{"formula": "Ru(Me-amd)(CO)2 adsorbed on Ru(10-15) precovered with 23.6 B per nm²", "case": "1.69 nm² cell, Me-amd: N,N'-dimethylacetamidinate", "xc": "rev-vdW-DF2", "remark": "the search may have missed a lower arrangement of the layer", "shortest bond from adsorbate Ru to surface B [Å]": 2.22, "shortest bond from adsorbate Ru to surface Ru [Å]": 2.74, "shortest bond from adsorbate N to surface B [Å]": 1.48, "shortest bond from adsorbate C to surface B [Å]": 1.61, "shortest bond from adsorbate C to surface Ru [Å]": 2.03, "longest Ru-N bond length within the adsorbate [Å]": 2.18}